DFT results

PET-OMAD-S (machine-learned potential) predicts that monoclinic Y2Al2GeSi (C2/m, no. 12) (biaxial ε∥ = -1.5%, (100) plane) has a strain energy Es of 5.680 meV/atom and an average of the two in-plane principal stresses (tension taken as positive) of -3.275 GPa. HSEsol predicts that a nanosheet of Sb2Te2S has a VBM depth below vacuum of 5.38 eV. GGA-PBEsol gives triclinic CuHfF6 (P-1, no. 2) (under +1.5% shear between [100] and [010]) (remark: doubtful) a tangential stress of 0.636 GPa. GW (G0W0 from PBE) predicts that tetragonal Al4PAs3 (I-42m, no. 121) has a calculated minimum direct band gap of 2.131 eV.